{"formula": "TaMo3Au2", "sg": "Amm2", "xc": "rSCAN", "remark": "doubtful: it includes the strain energy of another functional's geometry", "energy of mixing from Ta2Au and Mo2Au in the Fmmm structure [meV/atom]": -41.27}
{"formula": "RbLiCdO2", "sg": "C2/m", "case": "+1% biaxial strain in the (001) plane", "xc": "r²SCAN-L", "calculated smallest direct gap [eV]": 1.496}
{"formula": "YScP2", "sg": "P4/mmm", "xc": "r²SCAN+rVV10", "energy of mixing from ScP and YP in the Fm-3m structure [meV/atom]": 52.33}
{"formula": "Rh3V2", "sg": "Immm, orthorhombic", "case": "under 12 GPa", "xc": "DFT (PBEsol)", "density of states within about 0.2 eV of the Fermi level [states/eV per atom]": 1.032}